First-principles data

compound  symmetry  case  functional  remark  result  experiment
orthorhombic O9RuSr3TiZr  #38  -  PBEsol  -  calculated band gap 0.0 eV  -
LiVPtHg  F-43m  -  r2SCAN  -  direction-averaged hole mass mh (harmonic mean) 0.301 m₀; isotropic shear modulus μ (Hill approximation) 31.82 GPa; VRH Young's modulus 89.03 GPa; elastic stiffness constant C11 162.6 GPa; elastic stiffness constant C12 139.0 GPa  -
rhombohedral MoNb2O6Ti  #146  -  MACE-MPA-0 (machine-learned potential)  doubtful: it relaxed to a cell whose proportions differ from the given one's by over 8%  volume per atom 12 Å³ per atom  -
SrO  P63/mmc  +2% biaxial strain in the (11-20) plane, other dimensions held  rigid-ion Morse (force field)  -  energy difference ΔE with respect to the unstrained lattice 7.601 meV per atom; mean biaxial stress (tension positive) 3.386 GPa  -
hexagonal GeHf3Nb3Si2  #189  on the lattice of Zr3Hf3GeSi2  GAM  -  density of states N(E) averaged over approximately EF ± 0.2 eV 0.566 states/eV per atom  -
rhombohedral AgCo7Ta4  #166  -1% uniaxial strain along [1-100]  r2SCAN  -  c 24.74 Å; crystal density 12.84 g/cc; mean NN distance 2.506 Å; shortest Co–neighbor distance in the first coordination shell 2.348 Å; distance from cobalt to the furthest atom in its first coordination sphere 2.545 Å; average transverse strain 0.354 %  -
tetragonal As2CdLi2Mg  #115  -  r2SCAN  -  electron effective mass 0.12 m₀  -
tetragonal GaRh2W  #139  -  PBEsol  -  volume per atom 14 Å³ per atom  -
monoclinic AgF6Rb2Tl  #12  -1% uniaxial strain along [100]  GLLB-SC  -  calculated band gap 3.2 eV  -
trigonal BrHILu  #156  -  r2SCAN+D3(BJ)  -  E_f -1.6 eV per atom  -
rhombohedral CrF6Pb  #166  -  optB88-vdW+U  -  density of states N(E) averaged over approximately EF ± 0.2 eV 0.550 states/eV per atom; degree of spin polarisation around EF 100 %; largest local spin magnetic moment μ_spin 2.173 μ_B  -
La2TaNbO8  C2  -0.8% biaxial strain in the (100) plane  GW (G0W0 from HSE06)  -  calculated Eg^dir 6.148 eV  -
trigonal NbS2Se4Sn2  #156  -  SCAN+rVV10  -  volume per atom 24 Å³ per atom  -
tetragonal Ba2PbRuS6  #123  at 2 GPa  HSE06  -  density of states N(E) averaged over approximately EF ± 0.2 eV 0.158 states/eV per atom; largest local spin magnetic moment μ_spin 2.144 μ_B  -
orthorhombic C3H20N4O10  #42  at 2 GPa  r2SCAN+D3(BJ)  -  distance from oxygen to the furthest atom in its first coordination sphere 1.286 Å; ΔV/V -5.795 %  -
hexagonal CuFeO2  #194  spins parallel  r2SCAN  doubtful: it relaxed to a cell whose proportions differ from the given one's by over 8%  largest local spin magnetic moment μ_spin 4.069 μ_B  CuFeO2 (delafosite, R-3m): ordered moment = 4.4 μB (for Fe)
Ba6NiAu  P-31c  -  LDA  -  volume per atom 44 Å³ per atom  -
tetragonal Br4OW  #79  -1.5% biaxial strain in the (001) plane  r2SCAN+rVV10  -  lattice parameter along the a axis 8.913 Å; c 3.854 Å; crystal density 5.635 g/cc; mean NN distance 2.228 Å; shortest Br–neighbor distance in the first coordination shell 2.457 Å; distance from bromine to the furthest atom in its first coordination sphere 2.457 Å  unstrained Br4OW (I4): a = 9.002, c = 3.935 Å
orthorhombic AlMg5Ni6  #71  -  HSE06  -  E_f -0.3 eV per atom  -
monoclinic Cd4Pb2Se3Te3  #8  -  HSE06  -  electron effective mass 0.42 m₀  -
orthorhombic MoO8Ta2  #35  -  HSE06@PBE  -  calculated band gap 2.9 eV  -
tetragonal ordered Sn0.25Si0.75  #115  -  LDA  doubtful: the gap is so narrow that the bands may be crossed or inverted  calculated band gap 0.0 eV  -
monoclinic Al2AuIS3  #8  -  PBEsol  -  direction-averaged hole mass mh (harmonic mean) 1.278 m₀  -
NbCo4Pt  F-43m  -1.5% biaxial strain in the (001) plane  PBEsol  -  density of states N(E) averaged over approximately EF ± 0.2 eV 1.685 states/eV per atom; degree of spin polarisation around EF -63.34 %; largest local spin magnetic moment μ_spin 1.056 μ_B; magnetocrystalline anisotropy energy (positive for an easy axis) -0.158 meV per atom; MCA energy density (+ easy axis, − easy plane) -2.152 MJ/m³; orbital contribution to the magnetic moment of the most magnetic element 0.043 μ_B  -